Relaxed structures from a DFT study of Be on In's site at the P core of the Lomer edge dislocation in InP (F-43m)

They can include metastable forms and reference structures, such as a clean host or a free molecule. Learned potentials proposed many of the starting structures, and made any amorphous part.

The defect in the dipole's cell (BeIn279P280, charge -1), relaxed in r2SCAN:
560
Lattice="20.6708 -20.9767 -2.0937 20.6722 20.9767 2.0832 0 0 16.707" pbc="T T T"
In 20.706 -18.769 -0.006
P 22.863 -17.263 -0.006
P 18.732 -17.213 -0.006
In 21.263 -12.774 -0.006
In 25.398 -12.803 -0.006
In 17.207 -12.646 -0.004
In 13.131 -12.446 -0.004
P 23.348 -11.261 -0.006
P 27.555 -11.346 -0.007
P 19.284 -11.202 -0.005
P 11.022 -11.094 -0.003
P 15.233 -11.097 -0.004
In 8.947 -6.92 -0.002
In 13.094 -6.913 -0.002
In 17.189 -6.827 -0.003
In 21.201 -6.735 -0.005
In 25.357 -6.73 -0.006
In 33.806 -6.654 -0.008
In 29.582 -6.648 -0.007
P 11.019 -5.538 -0.003
P 6.926 -5.442 -0.002
P 15.112 -5.428 -0.001
P 19.126 -5.221 -0.004
P 23.237 -5.218 -0.005
P 27.415 -5.169 -0.007
P 35.976 -5.183 -0.009
P 31.694 -5.057 -0.008
In 9.645 -1.24 -0.003
In 12.386 -1.228 -0.004
In 5.725 -0.858 -0.002
In 1.57 -0.778 -0.001
In 16.327 -0.829 -0.009
In 20.479 -0.75 -0.008
In 24.682 -0.72 -0.009
In 34.423 -0.653 -0.009
In 38.704 -0.745 -0.01
In 28.954 -0.634 -0.01
P 20.234 -20.213 2.083
In 23.126 -15.787 2.082
In 19.004 -15.745 2.083
P 21.113 -14.251 2.083
P 25.283 -14.313 2.082
P 17.119 -14.083 2.084
In 19.296 -9.753 2.084
In 23.364 -9.757 2.082
In 27.55 -9.795 2.081
In 11.02 -9.69 2.087
In 15.218 -9.691 2.085
P 8.918 -8.326 2.087
P 13.121 -8.322 2.085
P 17.272 -8.251 2.084
P 25.452 -8.252 2.081
P 21.314 -8.217 2.083
P 29.623 -8.204 2.081
In 11.019 -4.132 2.088
In 7.054 -4.035 2.094
In 14.984 -4.005 2.086
In 18.899 -3.752 2.084
In 23.015 -3.727 2.082
In 27.259 -3.653 2.081
In 36.132 -3.677 2.085
In 31.69 -3.505 2.081
P 9.062 -2.589 2.089
P 12.968 -2.578 2.087
P 5.253 -2.288 2.089
P 16.792 -2.263 2.084
P 20.882 -2.206 2.083
P 25.045 -2.194 2.082
P 38.345 -2.215 2.08
P 29.358 -2.103 2.081
P 34.029 -2.123 2.082
In 8.509 2.003 2.086
In 13.545 2.01 2.084
In 4.215 2.176 2.087
In 17.843 2.195 2.083
In 22.015 2.228 2.083
In 37.286 2.248 2.078
In 26.094 2.265 2.082
In 29.915 2.765 2.08
In 33.469 2.755 2.079
P 11.024 3.209 2.085
P 6.462 3.608 2.086
P 15.587 3.614 2.084
P 19.861 3.733 2.084
P 23.983 3.786 2.083
P 27.81 4.078 2.081
P 35.578 4.068 2.079
P 31.698 4.473 2.08
In 8.947 8.011 2.086
In 13.106 8.009 2.085
In 17.326 8.169 2.084
In 21.457 8.193 2.084
In 25.504 8.329 2.082
In 29.582 8.532 2.081
P 11.024 9.608 2.086
P 15.164 9.627 2.085
P 19.373 9.71 2.084
P 23.43 9.772 2.082
P 27.482 9.879 2.082
In 25.521 14.131 2.082
In 17.364 14.227 2.084
In 21.515 14.222 2.083
P 19.48 15.743 2.083
P 23.587 15.741 2.083
In 20.706 -18.767 4.172
P 22.863 -17.262 4.171
P 18.732 -17.212 4.172
In 21.263 -12.774 4.171
In 25.399 -12.803 4.17
In 17.207 -12.647 4.172
In 13.129 -12.446 4.174
P 23.348 -11.262 4.17
P 27.556 -11.346 4.17
P 19.283 -11.202 4.172
P 11.02 -11.095 4.174
P 15.232 -11.098 4.173
In 8.941 -6.924 4.179
In 13.091 -6.915 4.174
In 17.188 -6.827 4.172
In 21.201 -6.735 4.171
In 25.357 -6.73 4.17
In 33.812 -6.655 4.171
In 29.585 -6.648 4.17
P 6.911 -5.457 4.183
P 11.014 -5.542 4.176
P 15.11 -5.43 4.172
P 19.126 -5.222 4.17
P 23.237 -5.219 4.17
P 27.416 -5.17 4.169
P 35.988 -5.194 4.174
P 31.697 -5.059 4.169
In 9.65 -1.233 4.174
In 12.39 -1.225 4.175
In 5.726 -0.854 4.176
In 1.571 -0.775 4.177
In 16.329 -0.829 4.177
In 20.48 -0.749 4.175
In 24.682 -0.72 4.173
In 38.704 -0.742 4.168
In 28.954 -0.633 4.172
In 34.421 -0.65 4.169
P 7.936 0.614 4.175
P 14.107 0.618 4.174
P 3.756 0.732 4.176
P 18.299 0.76 4.182
P 22.486 0.786 4.177
P 36.691 0.825 4.167
P 26.688 0.851 4.18
P 30.574 1.382 4.169
P 32.808 1.373 4.169
In 11.028 4.805 4.174
In 6.658 5.102 4.175
In 15.399 5.107 4.174
In 19.606 5.203 4.182
In 23.7 5.245 4.183
In 27.69 5.515 4.17
In 35.69 5.505 4.168
In 31.693 5.829 4.169
P 8.922 6.444 4.175
P 13.127 6.444 4.174
P 17.439 6.666 4.175
P 21.605 6.75 4.21
P 25.594 6.901 4.172
P 29.589 7.138 4.169
P 33.8 7.136 4.168
In 11.026 11.17 4.175
In 15.173 11.173 4.176
In 19.359 11.198 4.184
In 23.413 11.205 4.181
In 27.492 11.28 4.172
P 17.271 12.71 4.175
P 21.401 12.75 4.173
P 25.435 12.714 4.173
P 13.097 12.77 4.174
In 19.703 17.223 4.176
In 23.818 17.197 4.175
P 21.837 18.747 4.173
P 20.234 -20.213 6.26
In 23.127 -15.786 6.259
In 19.003 -15.744 6.26
P 21.113 -14.251 6.26
P 25.284 -14.312 6.259
P 17.117 -14.082 6.261
In 19.295 -9.753 6.26
In 23.365 -9.757 6.259
In 27.553 -9.795 6.258
In 11.013 -9.693 6.265
In 15.214 -9.692 6.261
P 8.909 -8.332 6.266
P 13.116 -8.325 6.262
P 17.27 -8.252 6.26
P 25.454 -8.253 6.258
P 21.314 -8.217 6.259
P 29.628 -8.205 6.258
In 11.019 -4.131 6.263
In 7.057 -4.029 6.264
In 14.981 -4.012 6.261
In 18.899 -3.757 6.26
In 23.016 -3.73 6.259
In 27.26 -3.655 6.258
In 36.132 -3.673 6.258
In 31.692 -3.506 6.257
P 9.065 -2.585 6.262
P 12.968 -2.579 6.262
P 5.253 -2.285 6.264
P 16.789 -2.274 6.26
P 20.882 -2.213 6.26
P 25.047 -2.199 6.259
P 38.345 -2.213 6.256
P 29.361 -2.106 6.258
P 34.029 -2.121 6.257
In 8.511 2.005 6.264
In 13.55 2.012 6.263
In 4.216 2.178 6.265
In 17.857 2.215 6.276
In 22.015 2.241 6.267
In 37.285 2.249 6.255
In 26.076 2.286 6.272
In 29.911 2.766 6.258
In 33.467 2.758 6.258
P 11.027 3.211 6.264
P 6.463 3.61 6.264
P 15.591 3.617 6.265
P 19.873 3.761 6.294
P 23.965 3.818 6.298
P 27.808 4.081 6.259
P 35.576 4.069 6.257
P 31.693 4.474 6.258
In 8.949 8.012 6.263
In 13.11 8.011 6.264
In 17.334 8.171 6.27
In 25.497 8.333 6.265
In 29.578 8.531 6.259
P 11.026 9.607 6.263
P 15.168 9.627 6.264
P 19.378 9.707 6.272
P 23.423 9.77 6.27
P 27.479 9.878 6.26
In 25.506 14.108 6.281
In 17.378 14.206 6.28
In 21.516 14.21 6.274
P 19.484 15.738 6.264
P 23.586 15.736 6.264
In 21.457 8.176 6.367
In 20.706 -18.767 8.348
P 22.863 -17.262 8.348
P 18.731 -17.212 8.348
In 21.263 -12.773 8.348
In 25.402 -12.802 8.347
In 17.202 -12.645 8.349
P 23.35 -11.262 8.347
P 27.563 -11.347 8.346
P 19.28 -11.202 8.349
P 15.223 -11.099 8.349
In 13.09 -6.916 8.35
In 17.188 -6.828 8.349
In 21.201 -6.736 8.348
In 25.358 -6.731 8.346
In 33.811 -6.655 8.345
In 29.585 -6.649 8.346
P 15.109 -5.432 8.349
P 19.126 -5.224 8.348
P 23.238 -5.221 8.347
P 27.417 -5.171 8.346
P 35.984 -5.188 8.345
P 31.697 -5.059 8.345
In 16.323 -0.838 8.348
In 20.48 -0.754 8.349
In 24.682 -0.722 8.348
In 38.705 -0.742 8.344
In 28.955 -0.635 8.346
In 34.421 -0.65 8.345
P 22.486 0.779 8.349
P 36.691 0.825 8.344
P 30.573 1.382 8.346
P 32.807 1.373 8.345
In 27.676 5.518 8.349
In 35.687 5.507 8.345
In 31.686 5.832 8.347
P 29.581 7.137 8.346
P 33.796 7.137 8.345
P 21.837 18.75 8.348
In 13.116 -12.444 8.35
P 10.997 -11.103 8.35
In 8.944 -6.923 8.351
P 11.016 -5.54 8.351
P 6.919 -5.448 8.351
In 9.649 -1.234 8.35
In 12.388 -1.226 8.35
In 5.726 -0.853 8.352
In 1.571 -0.774 8.353
P 7.936 0.615 8.352
P 14.106 0.615 8.35
P 3.756 0.733 8.353
P 18.293 0.744 8.351
P 26.69 0.847 8.35
In 11.033 4.808 8.352
In 6.66 5.103 8.352
In 15.41 5.114 8.353
In 19.661 5.273 8.386
In 23.627 5.325 8.385
P 8.925 6.446 8.352
P 13.134 6.445 8.352
P 17.447 6.668 8.356
P 25.586 6.905 8.353
In 19.397 11.128 8.423
In 23.38 11.134 8.423
In 11.034 11.17 8.352
In 15.19 11.171 8.359
In 27.479 11.275 8.356
P 17.308 12.676 8.366
P 21.403 12.734 8.355
P 25.399 12.675 8.365
P 13.108 12.766 8.352
In 19.704 17.225 8.351
In 23.818 17.199 8.35
P 21.587 6.902 8.589
P 20.234 -20.213 10.437
In 23.127 -15.786 10.436
In 19.003 -15.744 10.437
P 21.113 -14.251 10.436
P 25.284 -14.312 10.435
P 17.117 -14.082 10.438
In 19.295 -9.753 10.437
In 23.365 -9.757 10.435
In 27.553 -9.795 10.434
In 11.013 -9.693 10.436
In 15.214 -9.692 10.437
P 8.909 -8.332 10.437
P 13.116 -8.325 10.437
P 17.27 -8.253 10.437
P 25.454 -8.253 10.435
P 21.314 -8.218 10.436
P 29.628 -8.205 10.434
In 11.018 -4.131 10.439
In 7.057 -4.029 10.438
In 14.98 -4.012 10.438
In 18.898 -3.758 10.437
In 23.016 -3.731 10.436
In 27.26 -3.655 10.434
In 36.131 -3.674 10.431
In 31.692 -3.506 10.433
P 9.064 -2.585 10.439
P 12.968 -2.579 10.439
P 5.253 -2.285 10.44
P 16.788 -2.275 10.437
P 20.882 -2.215 10.437
P 25.046 -2.199 10.435
P 38.345 -2.213 10.432
P 29.361 -2.107 10.434
P 34.029 -2.121 10.433
In 8.511 2.006 10.44
In 13.547 2.012 10.438
In 4.216 2.178 10.441
In 17.845 2.198 10.437
In 22.016 2.236 10.436
In 37.285 2.249 10.432
In 26.079 2.279 10.435
In 29.911 2.766 10.434
In 33.467 2.757 10.434
P 11.026 3.21 10.439
P 6.463 3.61 10.44
P 15.588 3.614 10.438
P 19.861 3.727 10.437
P 23.974 3.803 10.436
P 27.808 4.079 10.435
P 35.577 4.069 10.433
P 31.695 4.474 10.434
In 8.961 8.013 10.44
In 13.143 8.015 10.439
In 17.437 8.197 10.437
Be 21.482 8.216 10.44
In 25.4 8.353 10.435
In 29.543 8.531 10.434
P 19.617 9.542 10.438
P 11.046 9.605 10.439
P 15.221 9.616 10.438
P 23.199 9.591 10.437
P 27.428 9.861 10.435
In 25.517 14.119 10.435
In 17.371 14.215 10.438
In 21.517 14.212 10.437
P 19.483 15.74 10.437
P 23.588 15.738 10.436
P 21.587 6.899 12.29
In 23.382 11.135 12.448
In 20.706 -18.768 12.525
P 22.863 -17.263 12.524
P 18.732 -17.213 12.525
In 21.263 -12.773 12.525
In 25.399 -12.803 12.524
In 17.207 -12.646 12.526
In 13.129 -12.445 12.526
P 23.348 -11.261 12.524
P 27.556 -11.346 12.523
P 19.283 -11.202 12.526
P 11.02 -11.095 12.527
P 15.232 -11.097 12.526
In 8.941 -6.924 12.524
In 13.089 -6.917 12.525
In 17.187 -6.828 12.526
In 21.201 -6.736 12.524
In 25.358 -6.731 12.523
In 33.812 -6.656 12.518
In 29.585 -6.649 12.522
P 6.911 -5.457 12.52
P 11.014 -5.542 12.526
P 15.108 -5.432 12.527
P 19.125 -5.224 12.525
P 23.237 -5.221 12.524
P 27.417 -5.171 12.523
P 35.988 -5.194 12.515
P 31.698 -5.059 12.521
In 9.649 -1.233 12.527
In 12.388 -1.226 12.527
In 5.726 -0.854 12.528
In 1.571 -0.775 12.529
In 16.323 -0.838 12.527
In 20.48 -0.754 12.524
In 24.682 -0.722 12.523
In 38.704 -0.742 12.52
In 28.955 -0.635 12.522
In 34.421 -0.65 12.521
P 7.936 0.614 12.528
P 14.106 0.615 12.526
P 3.756 0.732 12.529
P 18.293 0.743 12.523
P 22.486 0.779 12.523
P 26.69 0.847 12.521
P 36.691 0.825 12.52
P 30.573 1.382 12.522
P 32.807 1.373 12.522
In 11.033 4.808 12.526
In 6.66 5.103 12.529
In 15.41 5.113 12.523
In 19.659 5.272 12.488
In 23.628 5.323 12.487
In 27.676 5.518 12.52
In 35.687 5.507 12.521
In 31.686 5.831 12.521
P 8.925 6.445 12.527
P 13.134 6.445 12.526
P 17.447 6.668 12.52
P 25.586 6.905 12.517
P 29.581 7.137 12.523
P 33.796 7.137 12.521
In 19.395 11.13 12.452
In 11.034 11.17 12.526
In 15.19 11.171 12.518
In 27.479 11.275 12.514
P 17.306 12.677 12.51
P 21.403 12.734 12.518
P 25.4 12.676 12.505
P 13.108 12.766 12.525
In 19.704 17.225 12.523
In 23.818 17.199 12.522
P 21.836 18.75 12.524
In 21.456 8.177 14.51
P 20.234 -20.216 14.613
In 23.126 -15.787 14.612
In 19.004 -15.745 14.613
P 21.113 -14.251 14.613
P 25.283 -14.313 14.612
P 17.118 -14.083 14.614
In 19.296 -9.752 14.614
In 23.364 -9.757 14.612
In 27.55 -9.795 14.611
In 11.02 -9.689 14.615
In 15.218 -9.691 14.615
P 8.918 -8.325 14.616
P 13.122 -8.321 14.616
P 17.272 -8.251 14.615
P 25.452 -8.252 14.612
P 21.314 -8.216 14.614
P 29.623 -8.204 14.611
In 11.018 -4.132 14.614
In 7.054 -4.035 14.608
In 14.98 -4.012 14.616
In 18.899 -3.757 14.614
In 23.015 -3.73 14.612
In 27.26 -3.655 14.611
In 36.132 -3.677 14.604
In 31.692 -3.507 14.609
P 9.062 -2.589 14.612
P 12.967 -2.58 14.615
P 5.253 -2.288 14.615
P 16.788 -2.275 14.615
P 20.882 -2.213 14.613
P 25.046 -2.199 14.611
P 38.345 -2.215 14.607
P 29.361 -2.107 14.61
P 34.03 -2.123 14.608
In 8.511 2.004 14.617
In 13.549 2.011 14.614
In 4.216 2.176 14.618
In 17.856 2.214 14.598
In 22.015 2.241 14.605
In 37.285 2.248 14.609
In 26.077 2.285 14.599
In 29.911 2.765 14.61
In 33.467 2.756 14.61
P 11.026 3.21 14.615
P 6.463 3.609 14.617
P 15.59 3.616 14.611
P 19.873 3.761 14.581
P 23.966 3.817 14.574
P 27.808 4.081 14.61
P 35.577 4.068 14.609
P 31.694 4.473 14.609
In 8.949 8.012 14.616
In 13.11 8.011 14.614
In 17.333 8.171 14.606
In 25.497 8.333 14.605
In 29.578 8.532 14.61
P 11.026 9.607 14.615
P 15.168 9.627 14.613
P 19.378 9.707 14.602
P 23.423 9.77 14.6
P 27.479 9.879 14.61
In 25.506 14.108 14.589
In 17.378 14.207 14.596
In 21.516 14.21 14.6
P 19.484 15.738 14.61
P 23.586 15.736 14.608
P 7.936 0.611 16.705
P 14.103 0.615 16.702
P 3.755 0.73 16.706
P 18.297 0.759 16.692
P 22.486 0.786 16.695
P 36.692 0.824 16.697
P 26.688 0.851 16.691
P 30.574 1.382 16.698
P 32.808 1.371 16.698
In 11.028 4.805 16.704
In 6.658 5.102 16.705
In 15.399 5.107 16.701
In 19.605 5.203 16.693
In 23.7 5.244 16.689
In 27.69 5.514 16.699
In 35.69 5.505 16.698
In 31.692 5.829 16.698
P 8.922 6.444 16.704
P 13.127 6.444 16.703
P 17.438 6.666 16.701
P 21.605 6.749 16.665
P 25.594 6.9 16.698
P 29.589 7.138 16.699
P 33.8 7.136 16.698
In 11.026 11.17 16.704
In 15.173 11.173 16.7
In 19.359 11.197 16.69
In 23.412 11.205 16.689
In 27.492 11.28 16.698
P 17.271 12.71 16.701
P 21.4 12.75 16.7
P 25.435 12.714 16.698
P 13.097 12.77 16.703
In 19.703 17.223 16.698
In 23.818 17.197 16.697
P 21.836 18.747 16.7
